DFT results

Task: estimate the r2SCAN result for KTlCl₂ (#164) (in the KTlBr₂ lattice).
Answer: direction-averaged hole mass mh (harmonic mean) 1.760 m0

Task: estimate the PBE result for spinel Sn₃N₄ (remark: doubtful: the gap is so narrow that the bands may be inverted).
Answer: direction-averaged hole mass mh (harmonic mean) 0.823 m0

Q: What does PBEsol+U give for Sn₂HfTiO₆ (#123)?
A: The direction-averaged hole mass mh (harmonic mean) is 0.338 m0.

Task: estimate the PBE result for BeCd₃S₂Se₂ (#156) ((11-20) plane strained biaxially by +1%, remaining dimensions unchanged).
Answer: direction-averaged hole mass mh (harmonic mean) 0.377 m0

Task: estimate the PBEsol result for La₂NiO₄ (#69) ((110) plane strained biaxially by +2.4%, remaining dimensions unchanged) (remark: doubtful: the gap is so narrow that the bands may be inverted).
Answer: direction-averaged hole mass mh (harmonic mean) 0.443 m0

Task: estimate the PBEsol result for In2O3 (R-3) (remark: doubtful).
Answer: direction-averaged hole mass mh (harmonic mean) 1.835 m0

Task: estimate the LDA result for KBiSn₂O₆ (#38) (ε_[010] = -1%, uniaxial).
Answer: direction-averaged hole mass mh (harmonic mean) 1.596 m0

Q: What does LDA (VWN) give for GeBiSb₃S₇ (#156)?
A: The direction-averaged hole mass mh (harmonic mean) is 0.393 m0.

Q: What does GLLB-SC give for Cs₂Ge₂Br₃I₃ (#8) ((001) plane strained biaxially by -3.6%, remaining dimensions unchanged) (remark: doubtful: the gap is so narrow that the bands may be inverted)?
A: The direction-averaged hole mass mh (harmonic mean) is 0.089 m0.

Q: What does PBE give for Sn₃GeSi₂N₈ (#6) (ε_[001] = +1%, uniaxial) (remark: doubtful)?
A: The direction-averaged hole mass mh (harmonic mean) is 2.359 m0.

Q: What does PBE give for a sheet of W2SSe3?
A: The direction-averaged hole mass mh (harmonic mean) is 0.446 m0.

Task: estimate the PBE+U result for CdMnSeTe (R3m) (-1% uniaxial strain along [0001]) (remark: not the ground state).
Answer: direction-averaged hole mass mh (harmonic mean) 0.191 m0 and largest atomic spin magnetic moment 4.582 Bohr magnetons